DFT results

At the r2SCAN level, Hf<sub>15</sub>RuSi<sub>16</sub> (Cm) shows a heat of formation of -0.8 eV per atom.

According to r2SCAN+rVV10, Tl<sub>16</sub>Hg<sub>7</sub>TaTe<sub>16</sub> (P1) has a heat of formation of -0.2 eV per atom.

At the r2SCAN+U level, Nd<sub>4</sub>V<sub>5</sub>Si<sub>4</sub>O<sub>22</sub> (P-1) shows a heat of formation of -3.2 eV per atom.

According to r2SCAN, CaZr(BO<sub>3</sub>)<sub>2</sub> (R-3) has a heat of formation of -3.2 eV per atom.

According to r2SCAN, Hf<sub>3</sub>AuC<sub>2</sub> (P6<sub>3</sub>/mmc) has a heat of formation of -0.9 eV per atom.

At the r2SCAN level, Nb<sub>11</sub>W<sub>5</sub> (Pm-3m) shows a heat of formation of 0.0 eV per atom.

At the r2SCAN+U level, Rb16Fe15TiF48 (I4/mmm) shows a heat of formation of -2.8 eV per atom.

According to r2SCAN, Ba<sub>2</sub>Au<sub>17</sub> (R-3m) has a heat of formation of -0.3 eV per atom.

According to r2SCAN, ScTa<sub>3</sub>O<sub>9</sub> (C2/c) has a heat of formation of -3.1 eV per atom.

At the r2SCAN level, CaAs<sub>2</sub>S<sub>2</sub>F<sub>4</sub> (I4/mmm) shows a heat of formation of -1.8 eV per atom.

At the r2SCAN level, ScTi<sub>2</sub>TaRu<sub>4</sub> (P4/mmm) shows a heat of formation of -0.7 eV per atom.

At the r2SCAN level, BiSc(BO3)2 (R-3) shows a heat of formation of -2.6 eV per atom.